Computed values

Ag2CdSiSe4 in I-42m, Se on Si's site; r2SCAN+rVV10 with HSE06 band edges (remark: further charges may be stable); acceptor ionization energy (0/−): 1.22 eV; (0/−) defect level below the bottom of the conduction band: 0.18 eV; (−/2−) defect level above the top of the valence band: 1.33 eV; (−/2−) defect level below the bottom of the conduction band: 0.07 eV
tetragonal BaTiCuAs₂ in #119, dilute Si dopant; r²SCAN (remark: it replaces As; with a chemical potential of -0.74 eV for the replaced atom); enthalpy of solution from the pure element: 0.42 eV